Simulation summary

Me2O adsorbed on α-cristobalite SiO2(101) with 4.9 single silanols per nm², coverage 0.61 per nm², intact
functional: r2SCAN+rVV10
remark: this method missed its lab check
adsorption energy (negative if bound): -0.68 eV

SiMe3(NMe2) adsorbed on hydroxylated α-Al2O3(0001), with 15.3 bridging OH per nm², 0.73 intact molecules per nm²
functional: ωB97M-V//r2SCAN+rVV10
remark: not checked against measurements
adsorption energy (negative if bound): -0.86 eV

BCl₃ at the CH₃-terminated Si(111) surface, one CH₃ per topmost Si, 0.87 intact molecules per nm²
functional: HSE06-D3//r2SCAN+rVV10
remark: not checked against measurements
adsorption energy (negative if bound): -0.33 eV

W(NtBu)2(NMe2)2 adsorbed on bare monoclinic HfO2(-111), 0.57 intact molecules per nm²
functional: ωB97M-V//r2SCAN+rVV10
remark: not checked against measurements
adsorption energy (negative if bound): -3.26 eV